r2SCAN meta-GGA gives a neutral Pt vacancy (site 2 of 3) in Ca2MgPt4Ge3 in C222 (30-atom cell) an average nearest-neighbor outward relaxation at the defect site of -0.170 Å and a displacement d_max of the most displaced host atom of 0.185 Å.